[HSE06] Sr3InP3 in Pnma, #62: theoretical bandgap = 1.43 eV
[PBEsol] Pd7ZnP2 in I4/mmm, #139: e-ph-limited resistivity at 300 K, minimised over current direction = 12.80 micro-ohm cm, ratio of the largest to the smallest principal resistivity = 1.35, phonon-limited electrical resistivity at 77 K from the Ziman formula = 2.70 micro-ohm cm, temperature coefficient of the phonon-limited resistivity at 300 K = 0.361 % per K, Drude relaxation time at 300 K = 14.6 fs, DFT-PBEsol intraband plasma frequency = 4.65 eV